Calculated properties

According to TM, the (0001) surface of Ir2Rh (space group P-3m1) (19.8 Å film) has an electronic DOS in a window of about ±0.2 eV centered on the Fermi energy of 1.184 states/eV per atom.
At the DFT (r2SCAN) level, the neutral point defect V(As) in LaRhNiSnAs (space group P4/nmm) (relative to the pure elements, supercell of 30 atoms) shows an E_f of 3.7 eV.